crystal; symmetry; system; theory; result; experiment
NiPt; R-3m; +4.5% shear strain between [0001] and [11-20]; AM05; net magnetic moment μ 0.47 Bohr magnetons per atom; unstrained NiPt (disordered, Fm-3m): saturation moment per atom = 0.25 μB (disordered, vibrating sample magnetometer)
Hf4C3N; No. 166; (0001) biaxial strain, ε = +0.5%; AM05; density of states N(E) averaged over approximately EF ± 0.2 eV 0.148 states/eV per atom; -
IrRuNi6Si8; No. 6; -; DFT-PBEsol; density of states N(E) averaged over approximately EF ± 0.4 eV 0.317 states/eV per atom; -
CaMg2Sb2; P-3m1; -; PET-OMAD-S (machine-learned potential); B0 40 GPa; -